Computed values

Pb2ZrO4 [I4/mmm, No. 139] / r2SCAN / CBM effective mass: 0.41 m₀
HfSi3O8 [C2/m, No. 12] / revTPSS / CBM effective mass: 0.90 m₀
Zn2LuSbO6 [C2/m] / TASK / CBM effective mass: 0.32 m₀
Cd3Be2STe4 [Cm, No. 8], shear strain of +1.5% between the [010] and [100] directions / PBEsol / CBM effective mass: 0.14 m₀
krypton [Fm-3m, No. 225] / rVV10 / CBM effective mass: 0.43 m₀; vs measured: Kr (solid, Fm-3m): electron mass = 0.5 m_e (from Wannier series of methyl iodide impurity, impurity absorption spectra)
Cs3TaSe4 [I-42m] / GAM / CBM effective mass: 0.74 m₀
CGa4Cl6O [R3m], at 1 GPa / r2SCAN+D3(BJ) (remark: doubtful) / CBM effective mass: 1.31 m₀
GaAsO3 [R3m, No. 160] / LDA / CBM effective mass: 0.37 m₀
Sb2SSe2 [Cc, No. 9] / HSE06 / CBM effective mass: 0.36 m₀
CaSiCl6 [Fm-3m] / TASK (remark: doubtful) / CBM effective mass: 0.61 m₀
Be2Zn3S4Te [R3m, No. 160] / r2SCAN / CBM effective mass: 0.24 m₀
MoCl6 [P-31m, No. 162] / LDA / CBM effective mass: 1.04 m₀
C4H3BrN2 [P2_1/c, No. 14], at a pressure of 2 GPa / MS-B86bl / CBM effective mass: 3.36 m₀
Mg2ZrTiO6 [R3, No. 146], +1.2% (11-20) biaxial strain / PBEsol (remark: doubtful) / CBM effective mass: 3.49 m₀
BaSr2Ti3O9 [P-3m1], +2.4% biaxial strain in the (0001) plane / mBJ / CBM effective mass: 0.82 m₀
plumbous iodide, 2D sheet / r2SCAN / CBM effective mass: 0.29 m₀
C12H8AgN5O3 [C2] / rVV10 / CBM effective mass: 2.65 m₀
Ba4Ta2O9 [P63/m], at 8 GPa / PBEsol / CBM effective mass: 1.08 m₀
K2CaH4 [I4/mmm, No. 139] / r2SCAN / CBM effective mass: 0.94 m₀
SrNb2Se6 [P-31m, No. 162] / MN12-L (remark: doubtful) / CBM effective mass: 0.98 m₀
ordered Al0.5Ga1.5O3 [R3, No. 146], +2% (0001) biaxial strain / r2SCAN / CBM effective mass: 0.28 m₀
AuTaBr6 [R-3, No. 148] / r2SCAN / CBM effective mass: 0.80 m₀
C8H12O4 [P-1] / r2SCAN+D3(BJ)-ATM (remark: doubtful) / CBM effective mass: 4.55 m₀
N-diniobium pentoxide [C2/m, No. 12], -2.4% (001) biaxial strain / r2SCAN (remark: doubtful: the cell isn't fully relaxed) / CBM effective mass: 0.80 m₀; vs measured: unstrained Nb2O5 (phase not stated): electron mass = 3 m_e (density-of-states)
anosovite-type tritantalum pentanitride, uniaxial strain ε = -1.5% along [100] / PBEsol / CBM effective mass: 0.39 m₀
SrCu2O2 [I4_1/amd, No. 141], (100) biaxial strain, ε_∥ = +3%, ε_⊥ = 0 / PBEsol / CBM effective mass: 1.40 m₀
Ag2MnSnS4 [I-4, No. 82] / HSE06 / CBM effective mass: 0.23 m₀
BaMgAg2Ta2O8 [P-3] / r2SCAN / CBM effective mass: 0.52 m₀
M'-YTaO4 [P2/c] / MGGAC / CBM effective mass: 1.78 m₀
LiLuPdGe [F-43m, No. 216] / MS1 / CBM effective mass: 0.30 m₀
Sc2TaVO8 [Amm2, No. 38] / PBEsol (remark: doubtful) / CBM effective mass: 1.46 m₀
Pb2Zn2Se3Te [C2, No. 5] / PBEsol / CBM effective mass: 0.43 m₀